DFT results

With HSE06+D3, we obtain for tetragonal Ga2BiAs (space group I-42d, tetragonal) a computed smallest direct gap of 0.15 eV, a computed E_gap with SO coupling of 0.00 eV, a volumetric mass density of 6.81 g/cm3 and an energy relative to the most stable decomposition products of 43 meV atom⁻¹.